DFT results

- Te<sub>3</sub>Tl<sub>2</sub> (C2/m, monoclinic), bromine replacing tellurium (Br<sub>Te</sub>) (4-fold site), 1 out of 18: DFT (PBEsol) lattice constant a 10.12 Å, lattice constant b 8.329 Å, lattice constant c 4.258 Å, mean distance from the doped site to its 4 nearest neighbours 3.244 Å, change in volume per atom 0.170 %
- HfSn2GeO8 (Cmmm): vdW-DF3-opt2 hole mass (harmonic mean over directions) 1.700 m_e
- BeOsSi (I4mm, tetragonal): HSE06 hybrid DFT calculated widest gap near the Fermi level 1.216 eV, calculated gap between filled and empty levels 1.216 eV
- Cu2Fe2Co2Sn3Ge (Pmm2): r2SCAN meta-GGA (remark: doubtful) volume 15.0 Å³/atom
- In3AlN3P (P3m1), neutral N interstitial, 32-atom cell, from the pure elements: r2SCAN meta-GGA formation energy 1.09 eV
- AuCaGeZn<sub>2</sub> (I4mm, tetragonal), neutral calcium antisite on the gold site (Ca<sub>Au</sub>), 25-atom cell, chemical potentials of the pure elements: vdW-DF3-opt1 (remark: doubtful: it includes the strain energy of another functional's geometry) formation energy 1.74 eV
- Al<sub>2</sub>AuGaLa (Imm2, orthorhombic), (100) surface plane, film thickness 8.6 Å: DFT-LDA work function 4.20 eV
- Co<sub>2</sub>SnZr<sub>2</sub> (Cmmm, orthorhombic), (110) surface plane, film thickness 11.2 Å: DFT (PBEsol) density of states within about 0.2 eV of the Fermi level 1.028 states/eV per atom